DFT results

CH3CH(CH3)OH adsorbed on Mo(110) precovered with 1.1 PhMe per nm², 1.75 nm² cell / RPBE//rev-vdW-DF2 (remark: the same calculation in rev-vdW-DF2 missed its lab check on clean surfaces; the clean surface's cell may differ in width) / change in adsorption energy from the clean surface (positive if weaker) 0.08 eV
Si adatom on the Rh(211) surface with an initial Si areal density of 4.5 nm⁻², 1.78 nm² cell / r2SCAN+rVV10//rev-vdW-DF2 (remark: the same calculation in rev-vdW-DF2 missed its lab check on clean surfaces; the slab's lower magnetic state isn't used; the clean surface's cell may differ in width) / change in adsorption energy from the clean surface (positive if weaker) 0.75 eV
AlCl₃ adsorbed on (111)-oriented, Al/Sc-terminated Al₃Sc after prior adsorption of 5.2 I atoms per nm², 1.16 nm² cell / RPBE//rev-vdW-DF2 (remark: the same calculation in rev-vdW-DF2 missed its lab check on clean surfaces; it binds differently on the clean surface) / change in adsorption energy from the clean surface (positive if weaker) 0.76 eV
SiH₂I₂ on Ru/Si-terminated RuSi(110) (CsCl type) with 7.2 Cl/nm² precoverage, 0.97 nm² cell / r2SCAN+rVV10//rev-vdW-DF2 (remark: the same calculation in rev-vdW-DF2 missed its lab check on clean surfaces; the layer rearranges into a higher form than its reference, and a lower one may exist; an adsorbed state may be short-lived; it may split as it lands; it binds differently on the clean surface) / change in adsorption energy from the clean surface (positive if weaker) 1.26 eV
Si3H8 adsorbed on Co/Si-terminated CoSi(100) precovered with 2.6 acac per nm², 1.56 nm² cell, acac: acetylacetonate / r2SCAN+rVV10//rev-vdW-DF2 (remark: the same calculation in rev-vdW-DF2 missed its lab check on clean surfaces; an adsorbate has partly split; it may split as it lands; an adsorbed state may be short-lived; the slab's lower magnetic state isn't used; the clean surface's cell may differ in width) / change in adsorption energy from the clean surface (positive if weaker) 2.08 eV
HCOO* on Ru(0001) with C5H5 preadsorbed at 1.3 nm⁻², 1.59 nm² cell / RPBE//rev-vdW-DF2 (remark: the same calculation in rev-vdW-DF2 missed its lab check on clean surfaces; the clean surface's cell may differ in width) / change in adsorption energy from the clean surface (positive if weaker) -0.05 eV
MoO₂Br* on Mo₃Si(110) (Si-terminated) with 11.8 O per nm² pre-adsorbed, 1.35 nm² cell / RPBE//rev-vdW-DF2 (remark: the same calculation in rev-vdW-DF2 missed its lab check on clean surfaces; the surface itself rearranges; the layer rearranges into a higher form than its reference, and a lower one may exist; the layer has a lower arrangement that the search missed; the clean surface was searched harder than the layer) / change in adsorption energy from the clean surface (positive if weaker) 0.91 eV
SiH₃CH₃ on Si-terminated C54 TiSi₂(111) with 8.8 preadsorbed Si atoms per nm², 1.36 nm² cell / optB88-vdW//rev-vdW-DF2 (remark: the same calculation in rev-vdW-DF2 missed its lab check on clean surfaces; it binds differently on the clean surface) / change in adsorption energy from the clean surface (positive if weaker) 0.05 eV
CH2OH adsorbed on Ir(111) precovered with 2.5 Me-amd per nm², 1.61 nm² cell, Me-amd: N,N'-dimethylacetamidinate / RPBE//rev-vdW-DF2 (remark: the same calculation in rev-vdW-DF2 missed its lab check on clean surfaces; the clean surface's cell may differ in width) / change in adsorption energy from the clean surface (positive if weaker) 0.28 eV
SiH2I adsorbed on Si-terminated tetragonal MoSi2(112) precovered with 3.6 (Cp) per nm², 1.65 nm² cell / rev-vdW-DF2 (remark: this method missed its lab check on clean surfaces; the layer rearranges into a higher form than its reference, and a lower one may exist; the search may have missed a lower arrangement of the layer; the clean surface's cell may differ in width) / change in adsorption energy from the clean surface (positive if weaker) 1.02 eV
SiH₃Cl on EtCp-covered Ni/Si-terminated NiSi(111) (1.9 EtCp per nm²), 1.54 nm² cell / r2SCAN+rVV10//rev-vdW-DF2 (remark: the same calculation in rev-vdW-DF2 missed its lab check on clean surfaces; an adsorbed state may be short-lived; the clean surface's cell may differ in width; it binds differently on the clean surface) / change in adsorption energy from the clean surface (positive if weaker) -0.33 eV
SiH3Cl adsorbed on Si-terminated IrSi(011) (axes b < a < c) precovered with 4.4 PF3 per nm², 1.57 nm² cell / RPBE//rev-vdW-DF2 (remark: the same calculation in rev-vdW-DF2 missed its lab check on clean surfaces; an adsorbed state may be short-lived) / change in adsorption energy from the clean surface (positive if weaker) 0.04 eV